Calculated properties

1. HNMe2 adsorbed on hydroxylated α-Al2O3(0001), with 5.1 terminal OH and 5.1 bridging OH per nm², 0.73 intact molecules per nm²: r2SCAN+rVV10 (remark: at best metastable, as a reacted form is lower in r2SCAN+rVV10; a bond of the surface opens) shortest bond from adsorbate N to surface Al 2.04 Å, largest change in C-N bond length on adsorption 0.034 Å, largest change in C-H bond length on adsorption -0.013 Å, largest change in N-H bond length on adsorption 0.010 Å